Relaxed structures from a DFT study of the ligand transfer F* + AlCl2(CH3) → Cl* + AlFCl(CH3), which hands Cl to a top Si atom (originally bonded to 3 N and 1 F) on β-Si3N4(0001) with 6.0 F and 6.0 NH per nm²

They can include metastable forms and reference structures, such as a clean host or a free molecule. Learned potentials proposed many of the starting structures, and made any amorphous part.

A slab (AlCCl2F9H30N60Si45), relaxed in r2SCAN+rVV10 with the first 60 atoms held:
148
Lattice="13.1581 0 0 -6.5791 11.3953 0 0 0 25" pbc="T T F"
H 10.907 0.976 6
H 6.859 1.361 6
H 1.971 1.461 6
H 4.328 4.775 6
H 0.28 5.159 6
H 8.55 5.26 6
H -2.251 8.573 6
H 6.859 8.958 6
H 1.971 9.058 6
H 4.546 1.866 6.36
H -0.657 2.727 6.36
H 9.269 3.005 6.359
H -2.033 5.664 6.36
H 5.922 6.525 6.36
H 2.689 6.803 6.359
H 4.546 9.463 6.36
H -0.657 10.323 6.36
H -3.89 10.602 6.359
N 8.772 0 7.197
Si 10.487 0.212 7.197
Si 7.731 1.379 7.197
Si 1.52 2.207 7.197
N -0.203 2.392 7.197
N 4.609 2.426 7.197
N 8.752 2.779 7.197
N 2.193 3.798 7.197
Si 3.908 4.011 7.197
Si 1.152 5.177 7.197
Si 8.099 6.006 7.197
N -1.97 6.225 7.197
N 6.376 6.191 7.197
N 2.173 6.577 7.197
N -4.386 7.597 7.197
Si -2.672 7.809 7.197
Si 7.731 8.975 7.197
Si 1.52 9.804 7.197
N -0.203 9.989 7.197
N 4.609 10.023 7.197
N -4.406 10.375 7.197
N 4.386 0 8.649
N 10.985 1.02 8.649
N 1.97 1.372 8.649
N 6.783 1.406 8.649
Si 5.059 1.591 8.649
Si -1.152 2.42 8.649
Si 9.251 3.586 8.649
N -2.193 3.799 8.649
N 4.406 4.818 8.649
N 0.203 5.205 8.649
N 8.549 5.171 8.649
Si -1.52 5.389 8.649
Si 5.427 6.218 8.649
Si 2.672 7.384 8.649
N 4.386 7.597 8.649
N -2.173 8.617 8.649
N 1.97 8.969 8.649
N 6.782 9.003 8.649
Si 5.059 9.188 8.649
Si -1.152 10.017 8.649
Si -3.908 11.183 8.649
N 8.771 0 10.102
Si 10.486 0.199 10.091
Si 7.737 1.386 10.094
Si 1.509 2.212 10.084
N -0.218 2.386 10.102
N 4.618 2.413 10.107
N 8.754 2.794 10.102
N 2.193 3.797 10.106
Si 3.912 4 10.094
Si 1.162 5.186 10.092
Si 8.089 6.012 10.092
N -1.958 6.215 10.102
N 6.36 6.188 10.104
N 2.179 6.593 10.106
N -4.386 7.6 10.104
Si -2.669 7.8 10.093
Si 7.739 8.985 10.094
Si 1.509 9.808 10.093
N -0.219 9.985 10.103
N 4.621 10.011 10.105
N -4.404 10.395 10.103
N 10.95 1.024 11.534
N 1.984 1.391 11.538
N 6.794 1.378 11.539
N 4.372 4.824 11.539
N 0.217 5.172 11.537
N 8.574 5.2 11.534
N -2.202 8.621 11.537
N 1.99 8.997 11.539
N 6.799 8.987 11.543
Si 5.077 1.588 11.577
Si -1.177 2.406 11.557
Si 9.242 3.606 11.566
Si -1.501 5.385 11.565
Si 5.417 6.205 11.573
Si 2.667 7.406 11.572
Si 5.08 9.189 11.575
Si -1.159 10.002 11.573
Si -3.907 11.189 11.572
N 4.387 -0.001 11.663
N -2.195 3.8 11.657
N 4.389 7.599 11.672
Si 1.518 2.263 12.926
N -0.158 2.37 12.936
N 8.699 2.747 12.94
N 6.441 6.155 12.944
N -1.967 6.284 12.941
N 2.113 6.549 12.949
N 4.614 10.099 12.948
Si 10.465 0.231 12.984
Si 7.733 1.358 12.984
N 4.596 2.486 12.956
Si 3.895 4.026 12.99
Si 1.147 5.165 12.985
Si 8.127 6.019 12.982
Si -2.684 7.814 12.981
Si 7.739 8.951 12.986
Si 1.541 9.82 12.986
N -0.144 9.964 12.951
N -4.439 10.337 12.96
N 8.774 0.004 13.131
N 2.193 3.804 13.13
N -4.379 7.597 13.131
H 4.691 1.978 13.832
H -0.612 2.663 13.793
H 9.113 3.05 13.813
H -1.931 5.768 13.811
H 5.974 6.382 13.814
H 2.549 6.835 13.817
H 4.638 9.577 13.816
H -0.611 10.242 13.809
H -3.825 10.47 13.762
F 4.35 4.887 14.245
F 10.935 1.077 14.25
F 1.942 1.399 14.27
F 6.787 1.358 14.259
F 0.187 5.122 14.254
F 8.626 5.195 14.251
F -2.214 8.636 14.256
F 6.772 8.923 14.252
F 2.05 8.998 14.252
Cl 4.197 0.071 15.692
Al 2.378 1.117 16.123
H -5.772 10.521 16.301
H -0.078 0.634 16.525
Cl 2.702 3.119 16.705
C 0.858 0.118 16.756
H -5.691 11.375 17.839

A slab (AlCCl2F9H30N60Si45), relaxed in r2SCAN+rVV10 with the first 60 atoms held:
148
Lattice="13.1581 0 0 -6.5791 11.3953 0 0 0 25" pbc="T T F"
H 10.907 0.976 6
H 6.859 1.361 6
H 1.971 1.461 6
H 4.328 4.775 6
H 0.28 5.159 6
H 8.55 5.26 6
H -2.251 8.573 6
H 6.859 8.958 6
H 1.971 9.058 6
H 4.546 1.866 6.36
H -0.657 2.727 6.36
H 9.269 3.005 6.359
H -2.033 5.664 6.36
H 5.922 6.525 6.36
H 2.689 6.803 6.359
H 4.546 9.463 6.36
H -0.657 10.323 6.36
H -3.89 10.602 6.359
N 8.772 0 7.197
Si 10.487 0.212 7.197
Si 7.731 1.379 7.197
Si 1.52 2.207 7.197
N -0.203 2.392 7.197
N 4.609 2.426 7.197
N 8.752 2.779 7.197
N 2.193 3.798 7.197
Si 3.908 4.011 7.197
Si 1.152 5.177 7.197
Si 8.099 6.006 7.197
N -1.97 6.225 7.197
N 6.376 6.191 7.197
N 2.173 6.577 7.197
N -4.386 7.597 7.197
Si -2.672 7.809 7.197
Si 7.731 8.975 7.197
Si 1.52 9.804 7.197
N -0.203 9.989 7.197
N 4.609 10.023 7.197
N -4.406 10.375 7.197
N 4.386 0 8.649
N 10.985 1.02 8.649
N 1.97 1.372 8.649
N 6.783 1.406 8.649
Si 5.059 1.591 8.649
Si -1.152 2.42 8.649
Si 9.251 3.586 8.649
N -2.193 3.799 8.649
N 4.406 4.818 8.649
N 0.203 5.205 8.649
N 8.549 5.171 8.649
Si -1.52 5.389 8.649
Si 5.427 6.218 8.649
Si 2.672 7.384 8.649
N 4.386 7.597 8.649
N -2.173 8.617 8.649
N 1.97 8.969 8.649
N 6.782 9.003 8.649
Si 5.059 9.188 8.649
Si -1.152 10.017 8.649
Si -3.908 11.183 8.649
N 8.771 0.001 10.102
Si 10.487 0.201 10.091
Si 7.738 1.386 10.094
Si 1.51 2.213 10.083
N -0.218 2.387 10.104
N 4.619 2.415 10.107
N 8.756 2.794 10.104
N 2.192 3.798 10.108
Si 3.911 4.001 10.093
Si 1.16 5.187 10.093
Si 8.089 6.01 10.092
N -1.957 6.214 10.104
N 6.361 6.185 10.103
N 2.176 6.594 10.105
N -4.385 7.598 10.102
Si -2.669 7.8 10.093
Si 7.738 8.982 10.093
Si 1.509 9.809 10.092
N -0.218 9.986 10.104
N 4.62 10.013 10.104
N -4.404 10.393 10.103
N 10.95 1.027 11.535
N 1.996 1.396 11.531
N 6.793 1.372 11.537
N 4.364 4.832 11.534
N 0.216 5.17 11.539
N 8.577 5.199 11.535
N -2.206 8.625 11.536
N 1.995 8.998 11.536
N 6.793 8.973 11.535
Si 5.078 1.591 11.578
Si -1.171 2.405 11.565
Si 9.242 3.603 11.571
Si -1.503 5.389 11.571
Si 5.418 6.206 11.571
Si 2.667 7.405 11.57
Si 5.078 9.188 11.572
Si -1.159 10.003 11.573
Si -3.908 11.187 11.573
N 4.387 0.001 11.674
N -2.192 3.799 11.672
N 4.387 7.599 11.672
Si 1.533 2.259 12.923
N -0.145 2.354 12.944
N 4.609 2.504 12.95
N 8.689 2.745 12.945
N 6.441 6.15 12.942
N -1.966 6.297 12.945
N 2.109 6.551 12.948
N -0.139 9.953 12.947
N 4.614 10.1 12.945
N -4.467 10.337 12.948
Si 10.464 0.231 12.983
Si 7.728 1.352 12.984
Si 3.897 4.038 12.988
Si 1.146 5.166 12.986
Si 8.128 6.018 12.982
Si -2.691 7.827 12.983
Si 7.724 8.945 12.984
Si 1.547 9.816 12.984
N 8.774 0.002 13.132
N 2.195 3.806 13.146
N -4.384 7.598 13.131
H 4.729 2.042 13.846
H -0.595 2.637 13.807
H 9.108 3.044 13.817
H -1.949 5.774 13.812
H 5.977 6.389 13.81
H 2.556 6.832 13.813
H 4.654 9.582 13.814
H -0.606 10.189 13.816
H -3.958 10.517 13.81
F 10.933 1.077 14.25
F 2.032 1.382 14.237
F 4.343 4.915 14.235
F 8.632 5.194 14.249
F -2.223 8.669 14.247
F 6.745 8.906 14.238
F 6.767 1.332 14.251
F 0.188 5.127 14.258
F 2.052 8.996 14.252
Al 2.156 1.335 16.165
H -0.367 1.625 16.258
H 0.438 3.207 16.252
Cl 3.994 2.38 16.362
Cl -4.17 10.63 16.356
C 0.49 2.186 16.643
H 0.362 2.259 17.726

A slab (AlCCl2F9H30N60Si45), relaxed in r2SCAN+rVV10 with the first 60 atoms held:
148
Lattice="13.1581 0 0 -6.5791 11.3953 0 0 0 25" pbc="T T F"
H 10.907 0.976 6
H 6.859 1.361 6
H 1.971 1.461 6
H 4.328 4.775 6
H 0.28 5.159 6
H 8.55 5.26 6
H -2.251 8.573 6
H 6.859 8.958 6
H 1.971 9.058 6
H 4.546 1.866 6.36
H -0.657 2.727 6.36
H 9.269 3.005 6.359
H -2.033 5.664 6.36
H 5.922 6.525 6.36
H 2.689 6.803 6.359
H 4.546 9.463 6.36
H -0.657 10.323 6.36
H -3.89 10.602 6.359
N 8.772 0 7.197
Si 10.487 0.212 7.197
Si 7.731 1.379 7.197
Si 1.52 2.207 7.197
N -0.203 2.392 7.197
N 4.609 2.426 7.197
N 8.752 2.779 7.197
N 2.193 3.798 7.197
Si 3.908 4.011 7.197
Si 1.152 5.177 7.197
Si 8.099 6.006 7.197
N -1.97 6.225 7.197
N 6.376 6.191 7.197
N 2.173 6.577 7.197
N -4.386 7.597 7.197
Si -2.672 7.809 7.197
Si 7.731 8.975 7.197
Si 1.52 9.804 7.197
N -0.203 9.989 7.197
N 4.609 10.023 7.197
N -4.406 10.375 7.197
N 4.386 0 8.649
N 10.985 1.02 8.649
N 1.97 1.372 8.649
N 6.783 1.406 8.649
Si 5.059 1.591 8.649
Si -1.152 2.42 8.649
Si 9.251 3.586 8.649
N -2.193 3.799 8.649
N 4.406 4.818 8.649
N 0.203 5.205 8.649
N 8.549 5.171 8.649
Si -1.52 5.389 8.649
Si 5.427 6.218 8.649
Si 2.672 7.384 8.649
N 4.386 7.597 8.649
N -2.173 8.617 8.649
N 1.97 8.969 8.649
N 6.782 9.003 8.649
Si 5.059 9.188 8.649
Si -1.152 10.017 8.649
Si -3.908 11.183 8.649
N 8.773 -0.001 10.107
Si 10.487 0.201 10.083
Si 7.737 1.387 10.093
Si 1.51 2.21 10.093
N -0.22 2.384 10.103
N 4.622 2.416 10.103
N 8.758 2.792 10.107
N 2.192 3.798 10.102
Si 3.908 4.001 10.092
Si 1.159 5.184 10.093
Si 8.089 6.008 10.093
N -1.959 6.214 10.104
N 6.36 6.186 10.104
N 2.175 6.594 10.104
N -4.386 7.596 10.102
Si -2.67 7.798 10.092
Si 7.741 8.982 10.091
Si 1.507 9.806 10.093
N -0.219 9.982 10.105
N 4.622 10.014 10.105
N -4.403 10.39 10.104
N 10.951 1.031 11.531
N 1.99 1.397 11.535
N 6.791 1.363 11.534
N 4.367 4.828 11.535
N 0.213 5.172 11.536
N 8.573 5.197 11.537
N -2.211 8.624 11.536
N 1.994 8.997 11.539
N 6.794 8.969 11.535
Si 5.074 1.589 11.571
Si -1.155 2.417 11.573
Si 9.241 3.602 11.578
Si -1.504 5.39 11.573
Si 5.417 6.202 11.571
Si 2.664 7.399 11.571
Si 5.082 9.178 11.565
Si -1.167 10.002 11.57
Si -3.917 11.199 11.572
N 4.384 0 11.671
N -2.194 3.799 11.673
N 4.385 7.597 11.671
Si 10.435 0.198 12.923
N -0.14 2.359 12.948
N 4.611 2.503 12.942
N 8.685 2.739 12.949
N 6.437 6.152 12.945
N -1.971 6.298 12.947
N 2.109 6.544 12.945
N -0.149 9.946 12.948
N 4.613 10.093 12.944
N -4.475 10.341 12.945
Si 7.713 1.356 12.988
Si 1.549 2.217 12.984
Si 3.882 4.03 12.982
Si 1.146 5.151 12.983
Si 8.124 6.016 12.984
Si -2.696 7.827 12.984
Si 7.726 8.947 12.983
Si 1.533 9.805 12.986
N 2.191 3.8 13.132
N 8.77 7.597 13.132
N 2.186 11.393 13.145
H 4.637 1.983 13.811
H -0.551 2.712 13.809
H 9.025 3.074 13.846
H -1.943 5.775 13.815
H 5.968 6.362 13.817
H 2.551 6.822 13.813
H 4.599 9.563 13.808
H -0.615 10.191 13.813
H -4.05 10.638 13.815
F 10.946 1.067 14.239
F 6.729 1.303 14.234
F 2.071 1.388 14.238
F 4.344 4.878 14.249
F 0.183 5.136 14.247
F 6.759 8.93 14.25
F 8.622 5.194 14.251
F -2.237 8.673 14.252
F 2.045 8.995 14.258
Al 10.92 1.204 16.167
H 3.595 10.172 16.25
H 5.366 10.277 16.277
Cl 9.089 2.263 16.358
Cl -0.555 2.485 16.355
C 4.445 10.734 16.651
H 4.434 10.589 17.733

A slab (AlCCl2F9H30N60Si45), relaxed in r2SCAN+rVV10 with the first 60 atoms held:
148
Lattice="13.1581 0 0 -6.5791 11.3953 0 0 0 25" pbc="T T F"
H 10.907 0.976 6
H 6.859 1.361 6
H 1.971 1.461 6
H 4.328 4.775 6
H 0.28 5.159 6
H 8.55 5.26 6
H -2.251 8.573 6
H 6.859 8.958 6
H 1.971 9.058 6
H 4.546 1.866 6.36
H -0.657 2.727 6.36
H 9.269 3.005 6.359
H -2.033 5.664 6.36
H 5.922 6.525 6.36
H 2.689 6.803 6.359
H 4.546 9.463 6.36
H -0.657 10.323 6.36
H -3.89 10.602 6.359
N 8.772 0 7.197
Si 10.487 0.212 7.197
Si 7.731 1.379 7.197
Si 1.52 2.207 7.197
N -0.203 2.392 7.197
N 4.609 2.426 7.197
N 8.752 2.779 7.197
N 2.193 3.798 7.197
Si 3.908 4.011 7.197
Si 1.152 5.177 7.197
Si 8.099 6.006 7.197
N -1.97 6.225 7.197
N 6.376 6.191 7.197
N 2.173 6.577 7.197
N -4.386 7.597 7.197
Si -2.672 7.809 7.197
Si 7.731 8.975 7.197
Si 1.52 9.804 7.197
N -0.203 9.989 7.197
N 4.609 10.023 7.197
N -4.406 10.375 7.197
N 4.386 0 8.649
N 10.985 1.02 8.649
N 1.97 1.372 8.649
N 6.783 1.406 8.649
Si 5.059 1.591 8.649
Si -1.152 2.42 8.649
Si 9.251 3.586 8.649
N -2.193 3.799 8.649
N 4.406 4.818 8.649
N 0.203 5.205 8.649
N 8.549 5.171 8.649
Si -1.52 5.389 8.649
Si 5.427 6.218 8.649
Si 2.672 7.384 8.649
N 4.386 7.597 8.649
N -2.173 8.617 8.649
N 1.97 8.969 8.649
N 6.782 9.003 8.649
Si 5.059 9.188 8.649
Si -1.152 10.017 8.649
Si -3.908 11.183 8.649
N 8.771 0 10.103
Si 10.487 0.199 10.091
Si 7.737 1.386 10.094
Si 1.509 2.212 10.084
N -0.218 2.386 10.102
N 4.618 2.413 10.107
N 8.754 2.794 10.103
N 2.193 3.797 10.106
Si 3.912 4 10.094
Si 1.162 5.186 10.092
Si 8.089 6.012 10.092
N -1.958 6.214 10.102
N 6.36 6.187 10.105
N 2.18 6.593 10.106
N -4.386 7.599 10.103
Si -2.669 7.8 10.093
Si 7.739 8.985 10.094
Si 1.508 9.808 10.093
N -0.219 9.985 10.103
N 4.621 10.012 10.105
N -4.404 10.394 10.103
N 10.95 1.024 11.534
N 1.985 1.391 11.538
N 6.794 1.377 11.539
N 4.372 4.824 11.539
N 0.217 5.172 11.537
N 8.574 5.2 11.534
N -2.202 8.621 11.538
N 1.99 8.998 11.539
N 6.8 8.987 11.543
Si 5.078 1.588 11.577
Si -1.177 2.406 11.557
Si 9.241 3.606 11.567
Si -1.501 5.385 11.565
Si 5.417 6.205 11.573
Si 2.667 7.407 11.573
Si 5.08 9.189 11.575
Si -1.159 10.002 11.574
Si -3.907 11.189 11.573
N 4.387 -0.001 11.664
N -2.195 3.8 11.658
N 4.389 7.6 11.673
Si 1.518 2.263 12.926
N -0.158 2.37 12.937
N 8.698 2.747 12.941
N 6.441 6.155 12.945
N -1.968 6.284 12.941
N 2.112 6.549 12.949
N 4.614 10.1 12.949
Si 10.464 0.232 12.984
Si 7.733 1.358 12.984
N 4.596 2.487 12.956
Si 3.896 4.026 12.99
Si 1.147 5.165 12.985
Si 8.127 6.019 12.982
Si -2.684 7.815 12.982
Si 7.739 8.951 12.986
Si 1.541 9.82 12.987
N -0.144 9.964 12.951
N -4.44 10.337 12.96
N 8.774 0.004 13.132
N 2.194 3.804 13.13
N -4.379 7.597 13.131
H 4.695 1.979 13.832
H -0.613 2.662 13.793
H 9.114 3.049 13.813
H -1.931 5.767 13.811
H 5.974 6.382 13.814
H 2.549 6.834 13.818
H 4.638 9.577 13.816
H -0.611 10.24 13.809
H -3.827 10.472 13.763
F 4.35 4.887 14.245
F 10.934 1.078 14.25
F 1.944 1.4 14.27
F 6.786 1.357 14.258
F 0.187 5.122 14.253
F 8.627 5.195 14.251
F -2.213 8.635 14.256
F 6.772 8.923 14.253
F 2.051 8.998 14.252
Cl 4.191 0.061 15.694
Al 2.379 1.12 16.124
H -5.79 10.537 16.307
H -0.079 0.66 16.534
Cl 2.718 3.12 16.704
C 0.852 0.134 16.761
H -5.693 11.392 17.844
